First-principles data

BaPtTe (P63/mmc) was studied in DFT-PBEsol, where its single-crystal elastic constant C44 equals 26.98 GPa, its ν (Hill average) equals 0.309, its isotropic aggregate V_P equals 3.359 km s⁻¹, its transverse sound velocity v_t of the polycrystalline aggregate equals 1.767 km s⁻¹ and its Debye characteristic temperature from elastic data equals 193.5 K.